Computed values

formula & case & method & remark & reaction energy for dissociation at 0 K [eV] \\
\hline
the gas-phase dissociation CF3⁺ → CF2⁺ + F & - & ωB97M-V//ωB97X-D3(BJ) & not checked against measurements & 6.02 \\
fragmentation of gaseous SnFCl$_2$⁺ to SnCl$_2$⁺ and a neutral F atom & - & ωB97M-V//ωB97X-D3(BJ) & not checked against measurements & 3.77 \\
CH$_3$ elimination from gaseous C$_2$H$_5$Br⁺ yielding CH$_2$Br⁺ & parent molecule: bromoethane & ωB97M-V//ωB97X-D3(BJ) & not checked against measurements & 2.28 \\
gas-phase fragmentation of NiOF⁺ to O⁺ and neutral NiF & - & ωB97M-V//ωB97X-D3(BJ) & not checked against measurements; unsure, as CCSD(T) disagrees; the double hybrid and the other functionals disagree; a ground state's spin is unsure & 6.00 \\
fragmentation of gaseous SiOBr$_2$⁺ to SiBr$_2$⁺ and a neutral O atom & - & ωB97M-V//ωB97X-D3(BJ) & not checked against measurements & 4.31 \\
gas-phase dissociation SnMe2(SiH3)⁺ → SnMe(SiH3) + CH3⁺ & - & ωB97M-V//ωB97X-D3(BJ) & not checked against measurements & 5.14 \\
gas-phase bond cleavage in WH$_4$⁻ yielding WH$_3$ + H⁻ & - & ωB97M-V//ωB97X-D3(BJ) & not checked against measurements & 3.14 \\
reaction CH$_3$CHF$_2$⁺(g) → CHF$_2$(g) + CH$_3$⁺(g) & parent molecule: 1,1-difluoroethane & ωB97M-V//ωB97X-D3(BJ) & not checked against measurements & 2.34 \\